{"compound": "LiRh2Si", "space_group": "Fm-3m", "method": "AM05", "electronic density of states near the Fermi level (within about 0.2 eV) [states/eV per atom]": 0.235, "Fermi-surface average of vF [10⁵ m/s]": 9.110}
{"compound": "CaCu2Sn2", "space_group": "C2/m", "method": "BLYP", "electronic density of states near the Fermi level (within about 0.2 eV) [states/eV per atom]": 0.418}